Computed values

* V2RhPt5 (space group Pbam): DFT (r2SCAN) N(EF) with SOC 0.94 per eV per atom, SOC-corrected cohesive energy 5.54 eV per atom
* Ag₂BiCuF₈ (space group No. 2): DFT (r2SCAN) G 20.2 GPa, Young's modulus 55.2 GPa, Poisson ratio (ν) 0.37, calculated density 6.30 g cm⁻³, modulus of hydrostatic compression 68.9 GPa, universal anisotropy index (5G_V/GR + KV/KR − 6) 0.78
* VGa₁₂Al₆ (space group No. 148): DFT (r2SCAN) Im ε_inter at ħω = 3 eV 19, Im ε_inter at ħω = 5 eV 4.4
* ScMgIrPt (space group No. 99): DFT (r2SCAN) σ_abs/V for a small spherical nanoparticle in water at λ = 400–700 nm 23 μm²/μm³, σ_abs/V for a small spherical nanoparticle in water at λ = 700–1350 nm 3.0 μm²/μm³
* Pa₂O₄Se (space group No. 166): DFT (r2SCAN) n(Pa 6d) per atom summed over filled states 1.6, occupied Pa 6d band center relative to the valence band maximum -5.02 eV, n(Pa 5f) per atom summed over filled states 1.5, occupied Pa 5f band center relative to the valence band maximum -3.58 eV, n(O 2p) per atom summed over filled states 4.5, occupied O 2p band center relative to the valence band maximum -4.36 eV
* Sc5Ni2Ga5 (space group C2/m): DFT (r2SCAN) calculated band gap 0.00 eV
* Ba₄ZnTiTa₂O₁₂ (space group No. 123): DFT (r2SCAN) me* (DOS) 1.7 mₑ, effective density of states for electrons at T = 300 K 5.4e+19 cm⁻³, energy of the next conduction band above the lowest one 0.72 eV, hole effective mass mp* 0.84 mₑ, hole DOS mass mdh 3.0 mₑ, valence band effective density of states Nv at 300 K 1.3e+20 cm⁻³
* C₁₀H₁₀AgF₆N₄PS (space group No. 18): r²SCAN+rVV10 average partial charge on silver by Bader partitioning 0.63 e, average partial charge on carbon by Bader partitioning 0.44 e, average partial charge on phosphorus by Bader partitioning 4.00 e, average partial charge on nitrogen by Bader partitioning -1.30 e, average partial charge on hydrogen by Bader partitioning 0.11 e, average partial charge on sulfur by Bader partitioning 0.06 e
* KInAs2O7 (space group P-1): DFT (r2SCAN) single-crystal elastic constant C11 67.4 GPa, single-crystal elastic constant C12 23.4 GPa, single-crystal elastic constant C13 32.3 GPa, single-crystal elastic constant C22 82.9 GPa, single-crystal elastic constant C23 10.9 GPa, single-crystal elastic constant C33 68.2 GPa
* In₇Ga₂Sn₂ (space group No. 12): DFT (r2SCAN) σ_abs/V for a small spherical nanoparticle in water at λ = 400–700 nm 4.1 μm²/μm³, σ_abs/V for a small spherical nanoparticle in water at λ = 700–1350 nm 1.0 μm²/μm³
* Y4TeSe3 (space group P63/mmc): r²SCAN+rVV10 average Bader volume per Y atom 16.4 Å3, average Bader volume per Te atom 39.2 Å3, average Bader volume per Se atom 31.5 Å3
* Ba₅Fe₃W₂O₁₅ (space group No. 12): r²SCAN+U shifted to the HSE06 gap RI at 589 nm (vibration direction 13° from a) 2.37, refractive index (589 nm, 57° from c) 2.37, index of refraction along b at a wavelength of 589 nm 2.40